1. a-SiAlOx (Si:Al = 90:10): r2SCAN+rVV10 (remark: a learned potential made the glass) isochoric specific heat capacity from harmonic phonons at 500 K 0.973 kJ/(kg K), isochoric specific heat capacity from harmonic phonons at 600 K 1.04 kJ/(kg K)
2. a-Si0.37C0.452N0.178:H (27 at.% H, ρ = 2.168 g/cm³): r2SCAN+rVV10 (remark: a learned potential made the glass) isochoric specific heat capacity from harmonic phonons at 500 K 1.22 kJ/(kg K), isochoric specific heat capacity from harmonic phonons at 600 K 1.33 kJ/(kg K)
3. a-Ti0.49Ge0.34Al0.17Ox: r2SCAN+rVV10 (remark: a learned potential made the glass) isochoric specific heat capacity from harmonic phonons at 500 K 0.751 kJ/(kg K), isochoric specific heat capacity from harmonic phonons at 600 K 0.783 kJ/(kg K)
4. amorphous arsenic-antimony-tellurium (20 at.% As, 40 at.% Sb and 40 at.% Te): r2SCAN+rVV10 (remark: a learned potential made the glass) high-frequency relative permittivity (ε_∞) 22.6, ε_s 50.0
5. amorphous Ta40Si36Sc24 oxide: HSE (remark: a learned potential made the glass) computed bandgap energy with band tails included 5.030 eV
6. a-HfMgOx (Hf:Mg = 78:22): r2SCAN+rVV10 (remark: a learned potential made the glass) isochoric specific heat capacity from harmonic phonons at 500 K 0.358 kJ/(kg K), isochoric specific heat capacity from harmonic phonons at 600 K 0.370 kJ/(kg K)
7. a-As–Sb–Se (25 at.% As, 14 at.% Sb and 61 at.% Se): r2SCAN+rVV10 (remark: a learned potential made the glass; this method failed its lab check; its conductivities tend to be low) 100 K thermal conductivity by the Allen-Feldman (AF) method 0.135 W m-1 K-1, 150 K thermal conductivity by the Allen-Feldman (AF) method 0.143 W m-1 K-1, 200 K thermal conductivity by the Allen-Feldman (AF) method 0.147 W m-1 K-1, 250 K thermal conductivity by the Allen-Feldman (AF) method 0.149 W m-1 K-1, 400 K thermal conductivity by the Allen-Feldman (AF) method 0.151 W m-1 K-1, 500 K thermal conductivity by the Allen-Feldman (AF) method 0.151 W m-1 K-1
8. a-Sb–Se (53 at.% Sb and 47 at.% Se): r2SCAN+rVV10 (remark: a learned potential made the glass) mean Born charge of Sb 2.21 e, mean Born charge of Se -2.49 e
9. a-Hf0.31Y0.29Zr0.26Al0.14Ox: r2SCAN+rVV10 (remark: a learned potential made the glass) mean Born charge of Al 2.95 e, mean Born charge of Hf 4.84 e, mean Born charge of O -2.41 e, mean Born charge of Y 3.85 e, mean Born charge of Zr 4.90 e
10. a-Si0.49Al0.26Ba0.25Ox: r2SCAN+rVV10 (remark: a learned potential made the glass) mean Born charge of Al 2.66 e, mean Born charge of Ba 2.60 e, mean Born charge of O -1.76 e, mean Born charge of Si 3.09 e
11. amorphous Zr–Ni alloy (62 at.% Zr and 38 at.% Ni): r²SCAN (remark: a learned potential made the glass; this method failed its lab check) thermal conductivity k at room temperature 4.95 W m-1 K-1, charge-carrier thermal conductivity at room temperature 4.35 W m-1 K-1, phonon thermal conductivity at room temperature 0.60 W m-1 K-1
12. amorphous germanium-selenium (10 at.% Ge and 90 at.% Se): r2SCAN+rVV10 (remark: a learned potential made the glass; its conductivities tend to be high) glass-limit thermal conductivity at room temperature from Cahill's formula 0.23 W m-1 K-1, high-T Cahill-Watson-Pohl minimum thermal conductivity 0.23 W m-1 K-1, longitudinal wave velocity 1.98 km/s, transverse sound velocity 1.05 km/s
13. amorphous In78Zn13Sn9 oxide: r2SCAN+rVV10 (remark: a learned potential made the glass) mean Born charge of In 3.27 e, mean Born charge of O -2.15 e, mean Born charge of Sn 3.97 e, mean Born charge of Zn 2.18 e
14. a-Ge–Se–S (5 at.% Ge, 63 at.% Se and 32 at.% S): r2SCAN+rVV10 (remark: a learned potential made the glass) mean Born charge of Ge 2.40 e, mean Born charge of S -0.34 e, mean Born charge of Se -0.02 e
15. amorphous Sn42Si24Zr20In14 oxide: r2SCAN+rVV10 (remark: a learned potential made the glass; this method failed its lab check; its conductivities tend to be low) 100 K thermal conductivity by the Allen-Feldman (AF) method 0.404 W m-1 K-1, 150 K thermal conductivity by the Allen-Feldman (AF) method 0.542 W m-1 K-1, 200 K thermal conductivity by the Allen-Feldman (AF) method 0.638 W m-1 K-1, 250 K thermal conductivity by the Allen-Feldman (AF) method 0.706 W m-1 K-1, 400 K thermal conductivity by the Allen-Feldman (AF) method 0.812 W m-1 K-1, 500 K thermal conductivity by the Allen-Feldman (AF) method 0.846 W m-1 K-1
16. a-Zr0.5Bi0.37Ti0.13Ox: r2SCAN+rVV10 (remark: a learned potential made the glass) density ρ 6.53 g/cc